Formula; Space group; System; Functional; Remark; Result
lithium radium silver arsenide LiRaAgAs2; I-4m2, No. 119; (100) slab, 6.9 Å thick film; PET-MAD-S 1.6 (machine-learned potential); -; surface energy 0.71 J/m2
TlCO2H(001) surface; Pnna, No. 52; 8.7 Å thick film; hybrid DFT (HSE06); -; CBM depth below vacuum 2.77 eV
Ga2AlN2P; P3m1; neutral Ga vacancy (next to 1 N), 24-atom cell, from the pure elements; hybrid DFT (HSE06); doubtful: it includes the strain energy of another functional's geometry; formation energy 1.47 eV
calcium zinc germanide Ca2Zn3Ge; Pmc21, No. 26; (110) slab, 7.6 Å thick film; vdW-DF2; doubtful: it includes the strain energy of another functional's geometry; surface energy 0.79 J/m2
Y8C3NS4; R-3m, No. 166; Te_S defect (site 2 of 2), 1 out of 8; HISS; -; N(E) within ~0.4 eV of E_F 0.128 states/eV per atom
titanium antimonide Ti5Sb3; -; film, in (101) orientation,, around 7 angstroms thick, outermost titanium swapped out for niobium; DFT-LDA; -; N(E) within ~0.2 eV of E_F 0.983 states/eV per atom
Ca2Pd2Si; Fdd2; neutral Si-on-Pd antisite, 30-atom cell; DFT (r2SCAN); -; N(E) within ~0.4 eV of E_F 0.353 states/eV per atom
lead aluminum zirconium oxide PbAl2ZrO6; P-3m1, No. 164; (10-10) slab, 6.0 Å thick film; DFT (r2SCAN); -; CBM depth below vacuum 3.00 eV
titanium iridium silicide TiIrSi; P31m, No. 157; neutral Va_Si defect (next to 6 Ir and 3 Ti), relative to the pure elements, supercell of 27 atoms; DFT (PBEsol); -; formation energy 2.58 eV
yttrium tin telluride Y2SnTe4; C2/m, No. 12; (001) slab, 20.3 Å thick film; HSE12s+SOC; doubtful: it includes the strain energy of another functional's geometry; surface energy 0.88 J/m2
TiMo3S6Se2; Pm; neutral Mo vacancy (site 3 of 3), 24-atom cell, from the pure elements; r²SCAN+D3(BJ); doubtful: the cell, or its vacuum, may be too small for this result; formation energy 6.16 eV
intermetallic Mn3Sn2; R-3m, No. 166; -; MACE-MPA-0 (machine-learned potential); not the ground state; volume 17.3 A^3/atom
YRu2Zn2C; P4/mmm; Cl substituting for C, 1 in 4; MACE-MPA-0 (machine-learned potential); doubtful; substitutional energy 0.26 eV
KSb2Se4; P-1, No. 2; S_Se defect (site 1 of 4), 1 out of 16; PET-OMAD-S (machine-learned potential); -; substitutional energy -0.07 eV
In3Ga3PAs5; Pm; -; hybrid DFT (HSE06); -; "calculated widest gap in the density of states around E_F 0.857 eV; calculated energy gap between occupied and unoccupied states 0.857 eV"
LaPtSb; P63mc; neutral La vacancy, 24-atom cell; HSEsol; -; N(E) within ~0.4 eV of E_F 0.363 states/eV per atom
francium lead fluoride FrPbF3; R3c, No. 161; Bi_Pb defect, 1 out of 6; hybrid DFT (HSE06); -; "calculated widest gap in the density of states around E_F 2.135 eV; calculated energy gap between occupied and unoccupied states 1.530 eV; total spin moment per cell 1 Bohr magnetons; highest spin moment of any atom 0.401 Bohr magnetons"
intermetallic MnFe2PtNi2(110) surface; P4mm, No. 99; 5.6 Å thick film; DFT (PBEsol); not the ground state; net magnetic moment μ 1.92 μ_B/atom
strontium vanadium oxide SrV2O6; C2/m, No. 12; -; DSH; -; calculated VBM–CBM gap 4.85 eV
hafnium titanium zirconium oxide Hf3TiZr4O4; P3m1, No. 156; -; MACE-MPA-0 (machine-learned potential); -; volume 15.4 A^3/atom
Hf3Cr3As2P; P-6, No. 174; -; MACE-MPA-0 (machine-learned potential); doubtful: it relaxed to a cell whose proportions differ from the given one's by over 8%; incompressibility 156 GPa
intermetallic MnCu3In4; I4/mmm, No. 139; -; BEEF-vdW; -; net magnetic moment μ 0.40 μ_B/atom
intermetallic Ti2VMo5; I4/mmm, No. 139; neutral Mo_V defect, relative to the pure elements, supercell of 32 atoms; PET-OMat-S (machine-learned potential); -; formation energy -0.17 eV
Pd3Cu7; P-1; Zn substituting for Pd (next to 12 Cu), 1 in 9; DFT (r2SCAN); -; substitutional energy 0.00 eV